DFT results

We ran DFT (r2SCAN) on Be₄ZnSe₅ (I4̄m2) and found that its calculated band gap is 3.01 eV. When AlCdGe₃Si₃AsS (Cm) is calculated with Boltzmann equation in r2SCAN, the share of the lattice thermal conductivity that is tunnelling between modes at 300 K by the Boltzmann equation in r2SCAN is 0.60 %, the ratio of the best direction's lattice thermal conductivity to the worst's at 300 K by the Boltzmann equation in r2SCAN is 2.07, the lattice thermal conductivity in its worst direction at 300 K by the Boltzmann equation in r2SCAN is 9.25 W/(m K), the mean width of the phonons, as a share of their frequency, at 300 K by the Boltzmann equation in r2SCAN is 0.57 % and the mean lattice thermal conductivity in r2SCAN at 300 K is 13.5 W/(m K).